Calculated properties

Crystal & Symmetry & Case & Theory & Volume [Å³/atom] \\
\hline
Pb3HgSnS5 & I4mm & at 1 GPa & PBEsol & 24.0 \\
Fe$_{3}$CoPd$_{4}$Ni$_{4}$ & Pmm2 & -0.8% (001) biaxial strain & EAM (force field) & 12.6 \\